manganese(II) selenide (F-43m), spin polarization neglected by LDA (remark: doubtful) => N(E) within ~0.4 eV of E_F 1.239 states/eV per atom, energy relative to the FM-initialized state 83.25 meV per Mn atom
Ti3NbN4 (I4/mmm), +0.5% isotropic strain within the (110) plane by GGA-PBE => N(E) within ~0.2 eV of E_F 0.451 states/eV per atom, ΔE vs. the undeformed cell 0.658 meV/atom, average in-plane stress (tensile positive) 2.788 GPa
Pt3PdSi2 (Amm2), +1% biaxial strain in the (010) plane by GGA-PBEsol => unit-cell edge length a 7.239 Å, lattice parameter b 11.00 Å, c lattice constant 6.495 Å, density ρ 14.41 g/cm³, mean distance to the closest neighbouring atom 2.426 Å, shortest center-to-vertex distance in the Pd coordination polyhedron 2.510 Å
TiRu3O8 (P2/m), -3% equibiaxial strain in (001), other strain components zero by GGA-PBEsol => N(E) within ~0.4 eV of E_F 0.599 states/eV per atom, ΔE vs. the undeformed cell 38.18 meV/atom, average in-plane stress (tensile positive) -20.53 GPa
Sn2GeC (Pm) by GGA-PBE => E_f 0.53 eV per atom
FeV2O6 (C2/m) by GGA-PBEsol => average volume per atom 12.6 Å³/atom
Hf3SnO8 (Amm2) by LDA => average volume per atom 10.7 Å³/atom
Sn4Si4C5Ge3 (Pm) by PET-OMat-S (machine-learned potential) => average volume per atom 17.3 Å³/atom
MoRu11 (R32), +0.5% axial strain in the [1-100] direction by PET-OMAD-S (machine-learned potential) => average volume per atom 13.5 Å³/atom
HgZnS2 (R3m), at 2 GPa by HSE06@PBE => theoretical lowest direct bandgap 1.355 eV
Mg3PAs (Pmm2), -3% biaxial strain in the (010) plane by GGA-PBEsol => average volume per atom 21.8 Å³/atom
Au10CdSn (C2), -1.5% isotropic strain within the (001) plane by GGA-PBEsol => maximum first-shell Cd–neighbour separation r_max 2.929 Å, strain perpendicular to the (001) plane 2.363 %